{"compound": "bare Rh(111)", "system": "surface Rh atom (bonded to 9 Rh, and to C of the adsorbate; 0.1 Å above the adsorbate-free surface's top heavy atom; one of 2 alike) beside the adsorbed product of the step Ni(CO)4 → Ni(CO)3* + CO*, coverage 1.01 per nm²", "method": "r2SCAN ΔSCF on r2SCAN+rVV10 geometries", "remark": "its lab check passed, but had no case like this; the product may have lower forms", "core-level Rh 3d5/2 binding energy (from the Fermi level, calibrated to one measured line) [eV]": 306.91, "core-level Rh 3d5/2 binding-energy shift (relative to the substrate's own line) [eV]": -0.31, "initial-state part of the Rh 3d5/2 shift (relative to the substrate's own line) [eV]": -0.44, "final-state (screening) part of the Rh 3d5/2 shift (relative to the substrate's own line) [eV]": 0.13}